Formula  System  Functional  Sn–O(carboxyl) Wiberg bond index  Lowest Sn–hydroxide bond order (Wiberg)  Highest Wiberg bond index (WBI) between Sn and a hydroxide ligand  Wiberg bond index between tin and the aqua ligand
Sn(C$_2$H$_3$O$_2$)(OH)$_4$(H$_2$O)⁻ (aq)  octahedral, singlet, ligand bound by 1 carboxyl O; ligand, in any protonation state: acetate  ωB97M-V/SMD//B3LYP-D4 with no outer waters  0.37  0.56  0.57  0.28